DFT results

formula & space group & method & n-type doping limit (E_CBM − E_F) [eV] & E_pin(p-type) − E_VBM [eV] \\
\hline
Al2MgSe4 & R-3m & the study of doping limits (r2SCAN+rVV10, against HSE06's band edges) & 0.451 & 0.62 \\